First-principles data

[LAK on r2SCAN geometries] amorphous InGaZnO4 of low density (5.24 g/cm³), O atom (bonded to 1 In, 1 Ga and 1 Zn; 3.67 Å from the defect) at an O vacancy holding two H (charge +2; as one H on metal and a hydroxyl; the missing O was bonded to 1 In, 1 Ga and 1 Zn; nearest metals Ga at 1.6 Å, Zn at 2.0 Å, Zn at 3.0 Å, In at 3.0 Å and In at 3.6 Å) (remark: such values missed their lab check; a learned potential made the glass): nuclear quadrupole coupling constant C_Q of ¹⁷O = 4.76 MHz